crystal	symmetry	functional	result
LaPd6Cu6	Immm	r2SCAN meta-GGA	La 5d orbital occupancy per atom 2.1; occupied La 5d band centre relative to EF -3.19 eV; La 4f orbital occupancy per atom 0.2; occupied La 4f band centre relative to EF -2.39 eV; Pd 4d orbital occupancy per atom 9.4; occupied Pd 4d band centre relative to EF -2.73 eV
La2IrAu	P21/m	r2SCAN meta-GGA	La 5d orbital occupancy per atom 2.2; occupied La 5d band centre relative to EF -2.47 eV; La 4f orbital occupancy per atom 0.2; occupied La 4f band centre relative to EF -2.13 eV; Ir 5d orbital occupancy per atom 8.1; occupied Ir 5d band centre relative to EF -2.33 eV
FrI2F	P4/mmm	r²SCAN+rVV10	I 5p orbital occupancy per atom 5.0; iodine 5p band centre (filled states only, valence band top at zero) -1.81 eV; F 2p orbital occupancy per atom 5.7; fluorine 2p band centre (filled states only, valence band top at zero) -2.99 eV
Ac2BiIrO8	P-1	r2SCAN meta-GGA	Ac 5f orbital occupancy per atom 0.4; actinium 5f band centre (filled states only, valence band top at zero) -2.57 eV; Ir 5d orbital occupancy per atom 6.2; iridium 5d band centre (filled states only, valence band top at zero) -4.26 eV; O 2p orbital occupancy per atom 4.8; oxygen 2p band centre (filled states only, valence band top at zero) -2.72 eV
Rb3K2TlI6	C2/m	r²SCAN+rVV10	Tl 6p orbital occupancy per atom 0.9; I 5p orbital occupancy per atom 5.7; iodine 5p band centre (filled states only, valence band top at zero) -0.94 eV
La2PdPt	P21/m	r2SCAN meta-GGA	La 5d orbital occupancy per atom 2.1; occupied La 5d band centre relative to EF -2.44 eV; La 4f orbital occupancy per atom 0.2; occupied La 4f band centre relative to EF -2.44 eV; Pd 4d orbital occupancy per atom 9.2; occupied Pd 4d band centre relative to EF -3.31 eV
Tl2AgBiBr6	P21/c	r²SCAN+rVV10	Tl 6s orbital occupancy per atom 2.0; thallium 6s band centre (filled states only, valence band top at zero) -3.81 eV; Tl 6p orbital occupancy per atom 0.8; Ag 4d orbital occupancy per atom 9.9; silver 4d band centre (filled states only, valence band top at zero) -2.45 eV; Bi 6s orbital occupancy per atom 2.0
Ba2Ni2Ga	R-3m	r²SCAN+rVV10	Ba 5p orbital occupancy per atom 6.0; occupied Ba 5p band centre relative to EF -14.21 eV; Ni 3d orbital occupancy per atom 9.0; occupied Ni 3d band centre relative to EF -1.76 eV; Ga 4s orbital occupancy per atom 1.4; occupied Ga 4s band centre relative to EF -6.88 eV
Ti3InCN	P-3m1	r2SCAN meta-GGA	Ti 3d orbital occupancy per atom 2.7; occupied Ti 3d band centre relative to EF -2.85 eV; In 5s orbital occupancy per atom 1.1; occupied In 5s band centre relative to EF -5.79 eV; In 5p orbital occupancy per atom 2.3; occupied In 5p band centre relative to EF -3.14 eV
La3Au4Ga7	C2/m	r2SCAN meta-GGA	La 5d orbital occupancy per atom 2.2; occupied La 5d band centre relative to EF -2.68 eV; La 4f orbital occupancy per atom 0.2; occupied La 4f band centre relative to EF -1.95 eV; Au 5d orbital occupancy per atom 9.5; occupied Au 5d band centre relative to EF -5.22 eV
Na2HgSiS4	I-4	r²SCAN+rVV10	Hg 5d orbital occupancy per atom 9.9; mercury 5d band centre (filled states only, valence band top at zero) -5.97 eV; Si 3p orbital occupancy per atom 2.2; S 3p orbital occupancy per atom 4.9; sulfur 3p band centre (filled states only, valence band top at zero) -1.95 eV
La2ThTaO6Cl3	Pm	r2SCAN meta-GGA	Th 5f orbital occupancy per atom 0.6; thorium 5f band centre (filled states only, valence band top at zero) -1.77 eV; Ta 5d orbital occupancy per atom 2.3; tantalum 5d band centre (filled states only, valence band top at zero) -3.48 eV; O 2p orbital occupancy per atom 4.8; oxygen 2p band centre (filled states only, valence band top at zero) -1.98 eV
Mg5Ag	Cm	r2SCAN meta-GGA	Ag 4d orbital occupancy per atom 9.9; occupied Ag 4d band centre relative to EF -5.31 eV
Na4CdSi2Se6	C2	r2SCAN meta-GGA	Cd 4d orbital occupancy per atom 10; cadmium 4d band centre (filled states only, valence band top at zero) -7.77 eV; Si 3p orbital occupancy per atom 2.4; Se 4p orbital occupancy per atom 4.9; selenium 4p band centre (filled states only, valence band top at zero) -1.74 eV
Lu2ZnO4	Fd-3m	r2SCAN meta-GGA	Lu 5d orbital occupancy per atom 1.3; lutetium 5d band centre (filled states only, valence band top at zero) -2.69 eV; Lu 4f orbital occupancy per atom 14; lutetium 4f band centre (filled states only, valence band top at zero) -1.76 eV; Zn 3d orbital occupancy per atom 10; zinc 3d band centre (filled states only, valence band top at zero) -4.61 eV
Rb2SbB3O8	P21/c	r2SCAN meta-GGA	B 2p orbital occupancy per atom 1.1; boron 2p band centre (filled states only, valence band top at zero) -4.68 eV; O 2p orbital occupancy per atom 5.0; oxygen 2p band centre (filled states only, valence band top at zero) -2.59 eV
Ca2NiPaO6	C2/m	r²SCAN+U	Ni 3d orbital occupancy per atom 8.0; nickel 3d band centre (filled states only, valence band top at zero) -3.42 eV; Pa 6d orbital occupancy per atom 1.7; protactinium 6d band centre (filled states only, valence band top at zero) -3.38 eV; Pa 5f orbital occupancy per atom 1.6; protactinium 5f band centre (filled states only, valence band top at zero) -2.00 eV
Ca8AgZn2	C2/m	r2SCAN meta-GGA	Ag 4d orbital occupancy per atom 9.9; occupied Ag 4d band centre relative to EF -4.86 eV; Zn 3d orbital occupancy per atom 10; occupied Zn 3d band centre relative to EF -7.02 eV
HfPt5Au2	I4/mmm	r2SCAN meta-GGA	Hf 5d orbital occupancy per atom 2.8; occupied Hf 5d band centre relative to EF -3.90 eV; Pt 5d orbital occupancy per atom 9.0; occupied Pt 5d band centre relative to EF -3.31 eV; Au 5d orbital occupancy per atom 9.7; occupied Au 5d band centre relative to EF -4.31 eV
Ca3EuZr4O12	Pm	r2SCAN meta-GGA	O 2p orbital occupancy per atom 5.0; oxygen 2p band centre (filled states only, valence band top at zero) -5.48 eV
NiAu2GeO4	P2/m	r²SCAN+U	Ge 4p orbital occupancy per atom 0.9; germanium 4p band centre (filled states only, valence band top at zero) -7.16 eV; O 2p orbital occupancy per atom 5.0; oxygen 2p band centre (filled states only, valence band top at zero) -5.42 eV
YZr2Sn	Cmcm	r2SCAN meta-GGA	Y 4d orbital occupancy per atom 1.9; occupied Y 4d band centre relative to EF -1.81 eV; Zr 4d orbital occupancy per atom 3.1; occupied Zr 4d band centre relative to EF -1.34 eV; Sn 5s orbital occupancy per atom 1.4; occupied Sn 5s band centre relative to EF -7.59 eV
Ni2Fe3Nb(PO4)6	R3	r²SCAN+U	Ni 3d orbital occupancy per atom 8.2; nickel 3d band centre (filled states only, valence band top at zero) -2.88 eV; Fe 3d orbital occupancy per atom 5.6; iron 3d band centre (filled states only, valence band top at zero) -5.54 eV; Nb 4d orbital occupancy per atom 2.5; niobium 4d band centre (filled states only, valence band top at zero) -4.98 eV
La2Ni4Ge3As	P4mm	r2SCAN meta-GGA	La 5d orbital occupancy per atom 2.3; occupied La 5d band centre relative to EF -2.75 eV; La 4f orbital occupancy per atom 0.2; occupied La 4f band centre relative to EF -2.04 eV; Ni 3d orbital occupancy per atom 8.9; occupied Ni 3d band centre relative to EF -1.91 eV
Na3Pu3VS8	R-3m	r2SCAN meta-GGA	Pu 6d orbital occupancy per atom 2.1; Pu 5f orbital occupancy per atom 5.3; occupied Pu 5f band centre relative to EF -1.29 eV; V 3d orbital occupancy per atom 3.5; occupied V 3d band centre relative to EF -2.05 eV; S 3p orbital occupancy per atom 4.7
Mn4FeCo10Ga5	R-3m	r2SCAN meta-GGA	Ga 4s orbital occupancy per atom 1.2; occupied Ga 4s band centre relative to EF -7.54 eV; Ga 4p orbital occupancy per atom 2.7; occupied Ga 4p band centre relative to EF -3.76 eV
Ca2NiRh	R3m	r²SCAN+rVV10	Ni 3d orbital occupancy per atom 8.9; occupied Ni 3d band centre relative to EF -1.65 eV; Rh 4d orbital occupancy per atom 8.8; occupied Rh 4d band centre relative to EF -2.22 eV
C11H14BCoF4	Cc	r²SCAN+rVV10	H 1s orbital occupancy per atom 0.6; hydrogen 1s band centre (filled states only, valence band top at zero) -5.41 eV; F 2p orbital occupancy per atom 5.6; fluorine 2p band centre (filled states only, valence band top at zero) -4.19 eV
Cs2Rb3Br3F2	I4/mmm	r²SCAN+rVV10	Cs 5p orbital occupancy per atom 5.9; cesium 5p band centre (filled states only, valence band top at zero) -5.91 eV; Rb 4p orbital occupancy per atom 6.0; rubidium 4p band centre (filled states only, valence band top at zero) -8.85 eV; Br 4p orbital occupancy per atom 5.8; bromine 4p band centre (filled states only, valence band top at zero) -0.30 eV
YbHfRh2	P4/mmm	r2SCAN meta-GGA	Rh 4d orbital occupancy per atom 8.3; occupied Rh 4d band centre relative to EF -2.93 eV
KFe2(PO4)2	P21/c	r²SCAN+U	K 3p orbital occupancy per atom 6.0; potassium 3p band centre (filled states only, valence band top at zero) -12.97 eV; Fe 3d orbital occupancy per atom 5.9; iron 3d band centre (filled states only, valence band top at zero) -5.25 eV; P 3p orbital occupancy per atom 1.0; phosphorus 3p band centre (filled states only, valence band top at zero) -6.64 eV
Ba2As2Se5	P21	r²SCAN+rVV10	Ba 5p orbital occupancy per atom 6.0; barium 5p band centre (filled states only, valence band top at zero) -12.54 eV; As 4s orbital occupancy per atom 1.8; arsenic 4s band centre (filled states only, valence band top at zero) -10.61 eV; As 4p orbital occupancy per atom 2.9; Se 4p orbital occupancy per atom 4.8